{"compound": "HfO2", "space_group": "Pca21", "system": "Ti on Hf's site next to interstitial H, charge 0, spin 1/2, about C1 symmetry, nucleus: Hf with 7 O at 2.05 to 2.30 Å, 3.37 Å from the atom with the most spin", "method": "PBEsol on HSE06 geometries", "remark": "hardly checked against measurements for such a metal; the electron may be partly the host's own; the isotropic part lacks core polarization", "¹⁷⁷Hf Fermi contact hyperfine interaction [MHz]": 5.65, "¹⁷⁷Hf dipolar HFC A_dip (A∥ = A_iso + 2A_dip) [MHz]": 0.22}
{"compound": "HfZrO4", "space_group": "Pc", "system": "N on O's site next to Ti on Hf's site, polar orthorhombic phase, Hf and Zr in alternate (001) planes, charge +3, at a 3-fold site of O, C1 symmetry", "method": "PBEsol at r2SCAN's lattice", "average distance between the defect N atom and 2 neighboring O atoms [Å]": 1.436}
{"compound": "α-cristobalite SiO₂(101) terminated by 4.9 non-geminal single silanol groups per nm²", "system": "reaction O-InCl2* + Sb(SiMe3)3 → O-InCl(Sb(SiMe3)2)* + SiMe3Cl (ligand swap with a co-reactant; following O-H* + InCl3 → O-InCl2* + HCl; the grafted In is bonded to one O and one OH of the surface), 1.63 nm² slab cell", "method": "transition-state theory on rev-vdW-DF2//r2SCAN+rVV10", "remark": "not checked against measurements", "log10 of the rate coefficient in s⁻¹ for crossing the barrier out of the adsorbed state at 100 °C": -1.1, "log10 of the rate coefficient in s⁻¹ for crossing the barrier out of the adsorbed state at 200 °C": 1.8, "log10 of the rate coefficient in s⁻¹ for crossing the barrier out of the adsorbed state at 300 °C": 3.6, "log10 of the rate coefficient in s⁻¹ for crossing the barrier out of the adsorbed state at 400 °C": 4.9}
{"compound": "an O vacancy with added N near the interface of amorphous Al2O3 on β-Ga2O3(-201)", "system": "0.7 Å into the amorphous Al2O3 from interface 2", "method": "HSE", "remark": "one site in one model; not checked against measurements", "nitrogen binding energy (positive when bound, relative to the free atom) for a charge-conserving reaction at q = +1 [eV]": 3.50, "nitrogen binding energy (positive when bound, relative to the free atom) for a charge-conserving reaction at q = 0 [eV]": 5.13, "binding energy (positive if bound) relative to a free N atom (Fermi level at the CBM of β-Ga2O3) [eV]": 7.01}
{"compound": "aqueous Si–Ge oxidation reaction between H₂SO₅ and the Si(OH)₃–GeH₃ molecular cluster model of SiGe", "system": "3 extra explicit H2O, preassociated etchant at 1 mol/L, multistep oxidation", "method": "ωB97M-V/SMD//B3LYP-D4", "remark": "this method missed its lab check; ωB97M-V's barriers for Ge and SiGe are far above those from measured etch rates", "gas-phase electronic energy component of the Gibbs free energy of activation at 25 °C [kJ/mol]": 43.5, "continuum solvation contribution to the Gibbs energy of activation at 25 °C [kJ/mol]": -19.7, "zero-point correction to the Gibbs free energy barrier at 25 °C [kJ/mol]": 4.8, "finite-temperature enthalpy correction to the Gibbs free energy barrier (without ZPVE) at 25 °C [kJ/mol]": -1.2, "−TΔS contribution to ΔG‡ at 25 °C [kJ/mol]": 56.7}
{"compound": "a-InGaZnO (In:Ga:Zn = 3:1:1)", "system": "O atom (bonded to 2 In and 1 Zn; 2.70 Å from the defect) at an O vacancy holding two H (charge 0; as two H on metals; the missing O was bonded to 3 In and 1 Zn; nearest metals In at 2.1 Å, In at 2.1 Å, Zn at 2.3 Å, In at 2.5 Å and Zn at 2.9 Å)", "method": "r²SCAN", "remark": "not checked against measurements; a learned potential made the glass; with the core hole its sign may differ", "initial-state O 1s core-level binding energy shift relative to the O average in the defect-free film [eV]": 0.23, "initial-state chemical shift of the O 1s XPS binding energy from the same atom's defect-free value [eV]": -0.10}
{"compound": "Cl/Si₀.₅Ge₀.₅(100)-(2×1) at a coverage of one Cl on each dimer atom", "system": "etch step (*Si)2GeCl2 + HCl(g) → (*Si)GeCl3 + *SiH (HCl breaking the Ge-Si back bond; once the site has reacted with 1 HCl), at the Ge atom initially bonded to two Cl (2.17, 2.19 Å) and two Si (2.41, 2.43 Å), 2.43 Å bond cleaved, 1.22 nm² surface cell", "method": "transition-state theory on rev-vdW-DF2//r2SCAN+rVV10", "remark": "r2SCAN+rVV10 missed its lab check on barriers; includes the strain of a crowded layer; one random arrangement of the alloy", "log base 10 of the number of barrier crossings per second per open site from the gas at 25 °C and 1 Torr": -20.5, "log base 10 of the number of barrier crossings per second per open site from the gas at 250 °C and 1 Torr": -10.5, "log base 10 of the number of barrier crossings per second per open site from the gas at 600 °C and 1 Torr": -5.1, "common logarithm of the rate coefficient in s⁻¹ for crossing the barrier from the adsorbed state at 25 °C": -14.6, "common logarithm of the rate coefficient in s⁻¹ for crossing the barrier from the adsorbed state at 250 °C": -3.6}
{"compound": "wurtzite aluminium nitride", "system": "B–Ca complex (BAl–CaAl), lowest formation energy configuration for each q", "method": "DD-r2SCAN", "remark": "not checked against measurements", "defect relaxation volume for q = 0 [Å^3]": 8.4, "formation energy sensitivity to equibiaxial tensile strain in the (001) plane for the defect with charge 0, ∂E_form/∂ε [meV/%]": -246, "rate of change of the formation energy with uniaxial-stress tensile strain along [100], q = 0, lowest value over orientations [meV/%]": -132, "maximum ∂E_form/∂ε over orientations, uniaxial tension along [100] with lateral relaxation, charge state 0 [meV/%]": 1}
{"compound": "a-InGaZnO (In:Ga:Zn = 2:3:1)", "system": "O atom (of a hydroxyl; neighbours Ga at 2.10 Å (which has 6 O), In at 2.29 Å (6 O), Zn at 2.32 Å (5 O); H at 0.989 Å; 0.99 Å from the defect) at interstitial H (charge +1; as a hydroxyl; nearest metals Ga at 2.5 Å, Zn at 2.6 Å, Zn at 2.8 Å, In at 2.9 Å and In at 2.9 Å)", "method": "LAK on r2SCAN geometries", "remark": "such values missed their lab check; a learned potential made the glass", "C_Q(¹⁷O) [MHz]": -5.31, "electric-field-gradient (EFG) asymmetry η": 0.31}
{"compound": "atomic chlorine on the silicon-terminated (112) face of tetragonal WSi₂ precovered with iodine at 4.8 atoms/nm²", "system": "simulation cell of 1.24 nm² in the surface plane", "method": "rev-vdW-DF2", "remark": "the surface itself rearranges; the layer rearranges into a higher form than its reference, and a lower one may exist", "shortest Cl–Si bond length between adsorbate and surface [Å]": 2.09}
{"compound": "InSb (F-43m) with Cd on 6.25% of the In sites (9.0×10²⁰ cm⁻³)", "system": "periodic array of neutral dopants, at the undoped r2SCAN+rVV10 lattice, no spin-orbit coupling", "method": "HSE06 on r2SCAN geometries", "remark": "not checked against measurements", "energy shift of the top of the valence band on doping, with the cores of the host atoms lined up [eV]": 0.109, "Bloch spectral weight of the VB edge [%]": 98, "cadmium character of the valence band edge [%]": 1.8, "CBM energy of the doped crystal relative to the pristine CBM, after alignment at the host cores [eV]": 0.117, "Bloch spectral weight of the CB edge [%]": 98, "Cd character at the bottom of the conduction band [%]": 2.1}
{"compound": "N vacancy with added H near the interface of Si₃N₄ on the polar faces of GaN", "system": "3.9 Å deep in GaN, interface 1, Ga-face (0001) GaN/Si₃N₄", "method": "HSE", "remark": "one site in one model", "net spin moment of the cell at charge -1 [Bohr magnetons]": 1, "H–Ga bond length, the shortest bond of the H atom, in charge state -1 [Å]": 1.587, "IAO partial charge on H (charge state -1) [e]": -0.14, "largest atomic Hirshfeld spin population, on Ga, charge state -1 [Bohr magnetons]": 0.23}
{"compound": "Ti interstitial in carbon-doped oxide (SiCOH) with CH3:Si = 2:3", "system": "q = +1, EF = Eg/2 above the VBM, average of the lowest-energy sites of all cells", "method": "DD-PBE0 on r2SCAN geometries", "remark": "not checked against measurements; the glass is a bond-switching model", "formation energy with μ_Ti set to the energy of an isolated Ti atom [eV]": -3.15}
{"compound": "diamond-cubic Ge", "space_group": "Fd-3m", "system": "Bi on Ge's site next to S on Ge's site, in its lowest form at each charge", "method": "r²SCAN", "relaxation volume for q = -1, EF at the VBM [Å^3]": 17.2, "ΔV_rel (q = -1, EF = EC) [Å^3]": 9.7, "lowest (most negative or least positive) strain derivative of the formation energy among defect orientations, (001) biaxial tension, charge state -1, Fermi level at the valence band maximum [meV/%]": -150, "max. slope of formation energy vs. (001) biaxial tensile strain across orientational variants of the defect, q = -1, EF = VBM [meV/%]": -1, "minimum ∂E_form/∂ε over orientations, uniaxial tension along [110] with lateral relaxation, charge state -1, Fermi level at Ev [meV/%]": -93, "maximum strain derivative of the defect formation energy over orientations, uniaxial tension along [110], charge state -1, Fermi level at the VBM [meV/%]": 18}
{"compound": "bare Rh(111) surface", "system": "band of the Rh-C stretch of CH3 bonded to Al and Rh (one mode per cell) at the reacting site before the step Cl* + AlMe2* → AlMe2Cl (earlier: AlMe2Cl monomer dissociates at its bond to Cl), lateral cell size 1.0 nm²", "method": "r2SCAN+rVV10", "average length of the stretching bonds [Å]": 2.150, "Cartesian IFC between the bonded atoms in the bond direction [eV/Å²]": 5.6}
{"compound": "reaction Ti(N(CH3)2)3(Cp)* → Ti(N(CH3)2)3* + (Cp)* on Si-terminated C49-TiSi2(021) (axes a < c < b)", "method": "RPBE//rev-vdW-DF2", "remark": "only an estimate, as no saddle converged; the reactant is unbound in this method, so this means little", "transition-state energy relative to the adsorbed reactant [eV]": 1.26}